Simulation summary

We ran rev-vdW-DF2 on the band of the Si-H stretch of SiH bonded to three C (5 modes per cell) at the reacting site before the step Si-H* + MoO2Cl2 → Si-MoO2Cl* + HCl on 4H-SiC(0001) with one Si–H bond at every outermost Si atom (slab model with a cell area of 1.0 nm²) and found that its mean length of the stretching bonds is 1.502 Å.

We ran PW6B95-D3(BJ)//ωB97X-D3(BJ) on the product complex of the gas-phase reaction HfCpCl3 + Si(CH3)(OSiH3)3 → Hf(CH3)Cl3 + Si(OSiH3)3(cyclo[CHCHCHCHCH]) (singlet; second reactant: a molecular model of a methyl; surface modeled: a low-k organosilicate) (remark: not checked against measurements) and found that its enthalpy at 298 K relative to the separated reactants is 132.0 kJ/mol.

When gaseous GeHCl⁺ (doublet, cation of: chlorogermylene) is calculated with ωB97X-D3(BJ), the harmonic wavenumber (mode 1 of 3 in ascending order) is 518 cm-1, the harmonic wavenumber (mode 2 of 3 in ascending order) is 576 cm-1 and the harmonic wavenumber (mode 3 of 3 in ascending order) is 1904 cm-1.

We ran r2SCAN on Cl on O's site in amorphous In-Zn oxide (In:Zn = 1:1) (charge -1, as a chloride ion, with two electrons trapped near it, with Cl bonded to Zn at 2.33 Å, Zn at 2.38 Å, In at 2.71 Å) (remark: a learned potential made the glass; in a larger cell the conduction band may take its electrons) and found that its highest harmonic wavenumber of the defect's atoms, with the host held is 261 cm-1 and its Bader charge of that Cl is -0.70 e.

When electron-impact ion-pair formation from gas-phase WFCl giving WCl⁺ and F⁻ is calculated with ωB97M-V//ωB97X-D3(BJ) (remark: not checked against measurements; a ground state's spin is unsure), the thermochemical threshold energy at 0 K is 10.81 eV.

We ran PBEsol on hcp Zn [P63/mmc] and found that its lattice constant a is 2.610 Å and its lattice constant c is 4.797 Å. As measured, it has a = 2.67, c = 4.966 Å (hcp).

When a Zn atom (bonded to 4 O; 3.74 Å from the defect) at an O vacancy (charge 0; the missing O was bonded to 1 In and 2 Ga; nearest metals Ga at 1.4 Å, Ga at 1.5 Å, In at 2.3 Å, In at 3.3 Å and In at 3.7 Å) in amorphous InGaZnO4 (cooled at 270 K/ps) is calculated with HSE06 on r²SCAN geometries (remark: such values missed their lab check; a learned potential made the glass; includes a lasting rearrangement of the glass), the quadrupole coupling C_Q of ⁶⁷Zn is 33.1 MHz.

When pseudomorphic Au on Mo(100) is calculated with r²SCAN+rVV10, the biaxial misfit strain (positive if stretched) (against its own fcc (100)) is 8.4 % and the biaxial misfit strain (positive if stretched) (against bcc (100) at the same volume per atom) is -3.4 %.

When the reaction SiH2Cl* → SiHCl* + H* (decomposition of an adsorbed fragment; the group's H moves to a surface Si atom that is three or more bonds from its site, and its Si atom bonds to a surface Si atom that is two bonds from its site) at the two atoms of one dimer (Si-SiH2Cl and Si-Cl) on otherwise bare Si(001)-(2×1) strained +3.0% in plane (2.51 nm² simulation cell) is calculated with transition-state theory on r²SCAN+rVV10 (remark: this method missed its lab check on barriers; a bare dimer is flat rather than buckled in some state; a lower path may exist; on this stretched face a flat dimer may be lower), the log10 of the rate constant of crossing the barrier in s⁻¹ (400 °C) is 3.5, the log10 of the rate constant of crossing the barrier in s⁻¹ (600 °C) is 5.7, the log10 of the rate constant of crossing the barrier in s⁻¹ (800 °C) is 7.1 and the log10 of the rate constant of crossing the barrier in s⁻¹ (1000 °C) is 8.1.

When the gas-phase reaction Sc(nPr)3 → ScH(nPr)2 + propene is calculated with transition-state theory on r²SCAN-D4//PBE0-D3(BJ) (remark: not checked against measurements; the saddle lies below the separated products), the log10 of the high-pressure rate constant in s⁻¹ (200 °C) is 5.3, the log10 of the high-pressure rate constant in s⁻¹ (300 °C) is 6.7 and the log10 of the high-pressure rate constant in s⁻¹ (400 °C) is 7.7.

When Na on Ga's site in wurtzite GaN [P63mc] (net spin 3 μB at charge +1 and 2 μB at charge 0) is calculated with r²SCAN + one-dimensional multiphonon theory with HSE06 coupling (remark: the spin is unsure; such values missed their lab check badly, and real capture can be far faster), the direct multiphonon capture cross-section at 300 K (hole capture at charge 0) is 1.6e-15 cm².

We ran r²SCAN+rVV10 on a substrate-free ZrO2 film 6 cation layers thick, cut parallel to the (100) plane of the antipolar Pbca crystal (orientation given for a 10.1 × 5.3 × 5.1 Å bulk cell, 1 × 2 nitrogen atoms replacing 1 × 3 oxygen atoms per 27 Å² cell on each face) (remark: not checked against measurements) and found that its mean cation Bader charge in cation layer 1 (counted from the surface, mean of both faces) is 2.40 e, its mean cation Bader charge in cation layer 2 (counted from the surface, mean of both faces) is 2.59 e and its mean cation Bader charge in cation layer 3 (counted from the surface, mean of both faces) is 2.68 e.

We ran RPBE on the bcc W grain boundary (symmetric tilt, Σ19, GB plane (116), rotation axis [1-10]) (remark: not checked against measurements) and found that its work of separation is 4.85 J/m².

When a Ga atom (with a share of the trapped electrons; neighbours O at 1.88, 1.96 and 2.00 Å; nearest metal In at 2.77 Å; 4.32 Å from the defect) at an O vacancy holding one H (charge -1; as H on metal; the missing O was bonded to 1 In and 2 Zn; nearest metals Zn at 1.9 Å, Zn at 1.9 Å, In at 2.5 Å, Zn at 3.0 Å and Ga at 3.1 Å) in amorphous multicomponent oxide with In, Ga and Zn cations in a mole ratio of 1:1:4 is calculated with LAK on r²SCAN geometries (remark: such values missed their lab check; a learned potential made the glass; metals trap two of the electrons, and in HSE06 such forms are almost never as stable as charge +1; includes a lasting rearrangement of the glass), the quadrupole coupling C_Q of ⁷¹Ga is -19.5 MHz and the field-gradient asymmetry η is 0.62.

We ran optB88-vdW//rev-vdW-DF2 on TaHCl4(ads) on Al3Ta(110) with Al termination (remark: the same calculation in rev-vdW-DF2 missed its lab check) and found that its formation energy (against Ta(s), HCl(g) and H2(g)) is -5.75 eV.

We ran HSE06 on Ce on W's site in 2H-WS2 [P63/mmc] (remark: not checked against measurements) and found that its lowest stable charge is -2 e.

We ran harmonic transition-state theory on RPBE//rev-vdW-DF2 on SiCl2N(C(CH3)(NCH(CH3)2))(CH(CH3)2)* → SiClN(C(CH3)(NCH(CH3)2))(CH(CH3)2)* + Cl* on Si-terminated CoSi2(111) and found that its log10 of the forward rate constant in s⁻¹ (200 °C) is 8.7, its log10 of the forward rate constant in s⁻¹ (300 °C) is 9.5, its log10 of the forward rate constant in s⁻¹ (400 °C) is 10.1 and its log10 of the backward rate constant in s⁻¹ (300 °C, per site at unit coverages) is 7.7.

When orthorhombic Pca2₁ Hf0.5Zr0.5O2 ((001) layer strained biaxially by -3%, random alloy modelled by a single Hf16Zr16O64 SQS, no domain walls, long axis as 1 and polarization direction as 3, fluorite taken as the nonpolar reference) is calculated with LDA (remark: not checked against measurements; functionals disagree widely), the piezoelectric constant e33 is -0.73 C/m².

When the reaction O-H* + Sn(iPr)(NMe2)3 → O-Sn(iPr)(NMe2)2* + HNMe2 (first ligand exchange) on hydroxylated wurtzite ZnO(0001) with 5.6 bridging OH/nm² (1.08 nm² simulation cell) is calculated with transition-state theory on r²SCAN+rVV10 (remark: this method missed its lab check on barriers; the polar slab has an unscreened field; the products lie above the transition state), the log10 of the rate constant of crossing the barrier in s⁻¹ (from the adsorbed state, 100 °C) is 11.3, the log10 of the rate constant of crossing the barrier in s⁻¹ (from the adsorbed state, 200 °C) is 11.7, the log10 of the rate constant of crossing the barrier in s⁻¹ (from the adsorbed state, 300 °C) is 11.9 and the log10 of the rate constant of crossing the barrier in s⁻¹ (from the adsorbed state, 400 °C) is 12.1.

When a surface Al atom (bonded to 3 O, and to C of the adsorbate; 0.5 Å above the adsorbate-free surface's top heavy atom) beside reacted AlMe2(OiPr) (split into C4H10AlO (on Al and O) and CH3 (on Al)) on clean α-Al2O3(0001) slab (adsorption density 0.73 nm⁻²) is calculated with HSE06 ΔSCF on r²SCAN+rVV10 geometries (remark: its lab check passed, but had no case like this; its calibration, in a metal, may not carry over; other products may be lower), the core-level Al 2p3/2 binding energy (from the vacuum level of the adsorbate-free surface, calibrated to one measured line) is 77.99 eV.

When Ti diffusion along the Σ5 (310)[001] symmetric tilt grain boundary in bcc Mo is calculated with RPBE (remark: the same calculation in r2SCAN missed its lab check), the activation energy including any defect formation (along [001]) is 2.78 eV, the activation energy including any defect formation (along [1-30]) is 3.20 eV, the activation energy in the easiest direction minus the bulk's is -1.31 eV and the activation energy in the easiest direction minus the bulk's, plus the segregation energy is -1.25 eV.

We ran r²SCAN+rVV10 on a Hf atom (in a molecule with no bond to the surface; bonded to 4 N) of intact adsorbed Hf(NEtMe)4 on amorphous SiO2 with 4.1 Si-CH3 groups/nm² (adsorption density 0.69 nm⁻²) (remark: one small patch, and a learned potential made the glass) and found that its shortest bond length Hf-N is 2.03 Å, its longest bond length Hf-N is 2.05 Å and its height above the adsorbate-free surface's top heavy atom is 1.9 Å.

We ran a collision-limit estimate on CCSD(T)//PBE0-D3(BJ) with Lindemann falloff on the gas-phase reaction MoCl3 → MoCl2 + Cl (remark: not checked against measurements) and found that its log10 of an upper bound on the rate constant in s⁻¹ (300 °C, in 100 Pa of N2) is -20.7.

When gaseous InHEt2 (name: diethylhydridoindium) is calculated with ωB97M-V without VV10//ωB97X-D3(BJ) (remark: not checked against measurements), the mean static electronic polarizability is 13.5 Å³.